cubic LiPd2Si in Fm-3m, No. 225, spin-orbit: if heavy; r2SCAN with the coupling to phonons; linear specific heat coefficient γ_el (r2SCAN, incl. any SOC correction): 5.50 mJ/(mol K²)
Ca6AgIn2 in P42/mnm; r2SCAN with the coupling to phonons; linear specific heat coefficient γ_el (r2SCAN, incl. any SOC correction): 6.95 mJ/(mol K²)
tetragonal LiB12 in I-42m, No. 121, spin-orbit: if heavy; r2SCAN with the coupling to phonons; linear specific heat coefficient γ_el (r2SCAN, incl. any SOC correction): 23.78 mJ/(mol K²)
orthorhombic Sc3SiS2 in Immm, No. 71; r2SCAN with the coupling to phonons; linear specific heat coefficient γ_el (r2SCAN, incl. any SOC correction): 4.98 mJ/(mol K²)
orthorhombic WMo in Cmmm, No. 65; Eliashberg theory (on r2SCAN's linear response, with PBEsol's spin-orbit correction); linear specific heat coefficient γ_el (r2SCAN, incl. any SOC correction): 2.84 mJ/(mol K²); r2SCAN superconducting critical temperature from the anisotropic Eliashberg equations with any spin–orbit coupling (SOC) correction applied: 0.1 K; λ: 0.33; superconducting critical temperature T_c from the isotropic Eliashberg equations: 0.0 K; λ⟨ω²⟩ (r2SCAN, with any SOC correction): 174 meV²; logarithmic average phonon frequency ω_log in r2SCAN, including any spin-orbit correction: 21.6 meV
orthorhombic YSc4O in Cmcm, No. 63; r2SCAN with the coupling to phonons; linear specific heat coefficient γ_el (r2SCAN, incl. any SOC correction): 17.31 mJ/(mol K²)
monoclinic Nb4Mo2C5 in C2/m, No. 12, spin-orbit: if heavy; r2SCAN with the coupling to phonons; linear specific heat coefficient γ_el (r2SCAN, incl. any SOC correction): 20.63 mJ/(mol K²)
La2SbO in P4/nmm; Eliashberg theory (on r2SCAN's linear response, with PBEsol's spin-orbit correction); linear specific heat coefficient γ_el (r2SCAN, incl. any SOC correction): 7.61 mJ/(mol K²); r2SCAN superconducting critical temperature from the anisotropic Eliashberg equations with any spin–orbit coupling (SOC) correction applied: 0.7 K; λ: 0.44; superconducting critical temperature T_c from the isotropic Eliashberg equations: 0.5 K; clean-limit London penetration depth (r2SCAN, with any spin-orbit correction): 74 nm; clean-limit coherence length (r2SCAN, with any SOC correction): 904 nm